First-principles data

## rutile-type TiO2, C2/m phase in a (111) film, misfit strain um = -0.5%, referred to ideal rutile axes a ≤ b
GGA-PBEsol results
remark: the same calculation in PBEsol on the r2SCAN+rVV10 structure missed its lab check; its symmetry isn't settled
ε∞,aa: 7.36
optical dielectric constant along the b axis: 7.36
ε∞ along c: 8.80

## Zr-doped rutile TiO2 (1 Zr replacing Ti in 8 formula units), (110) film at +2% biaxial strain, space group Cm, the ideal rutile cell's axes a ≤ b
DFT-LDA results
remark: the same calculation in PBEsol on the r2SCAN+rVV10 structure missed its lab check; for one orientation of the dopants; its symmetry isn't settled
ε∞,aa: 6.61
optical dielectric constant along the b axis: 6.61
ε∞ along c: 7.95

## rutile-type TiO2, (101) film strained 50% of the way to the lattice of MoO2, space group P1, the ideal rutile cell's axes
DFT-LDA results
remark: the same calculation in PBEsol on the r2SCAN+rVV10 structure missed its lab check; its symmetry isn't settled
ε∞,aa: 7.06
optical dielectric constant along the b axis: 7.24
ε∞ along c: 8.88

## barium- and fluorine-doped TiO2 anatase (1 Ba in place of titanium and 2 F in place of oxygen in 16 formula units), lowest-energy configuration found, relaxed to zero stress, space group P-4m2, parent anatase axes with a ≤ b
PBEsol on r2SCAN+rVV10 geometries results
remark: this method missed its lab check
ε∞,aa: 6.20
optical dielectric constant along the b axis: 6.20
ε∞ along c: 5.86

## CaZrO3 crystallized in a perovskite lattice, P21/m phase, (001) film, biaxial strain of +1%, a ≤ b in pseudocubic notation
PBEsol on r2SCAN+rVV10 geometries results
remark: this method missed its lab check
ε∞,aa: 4.71
optical dielectric constant along the b axis: 4.64
ε∞ along c: 4.70

## Sr3Zr2O7 in the Ruddlesden-Popper structure, (001) film at 0% biaxial strain, space group Cmc21, the ideal Ruddlesden-Popper cell's axes a ≤ b
DFT-LDA results
remark: the same calculation in PBEsol on the r2SCAN+rVV10 structure missed its lab check
ε∞,aa: 4.39
optical dielectric constant along the b axis: 4.39
ε∞ along c: 4.33

## rocksalt MgO with 4 Mg replaced by Be in a supercell of 16 formula units, epitaxial (001) film, in-plane biaxial strain of -1%, single quasirandom supercell with P1 symmetry, a ≤ b in pseudocubic notation
GGA-PBEsol results
remark: the same calculation in PBEsol on the r2SCAN+rVV10 structure missed its lab check
ε∞,aa: 3.18
optical dielectric constant along the b axis: 3.19
ε∞ along c: 3.20

## perovskite-phase BaTiO3 with Ca occupying 3 of the Ba sites in 8 formula units, 1 SQS, SG Pmm2, stress = 0, pseudocubic a ≤ b ≤ c
DFT-LDA results
remark: the same calculation in PBEsol on the r2SCAN+rVV10 structure missed its lab check
ε∞,aa: 6.26
optical dielectric constant along the b axis: 6.27
ε∞ along c: 5.65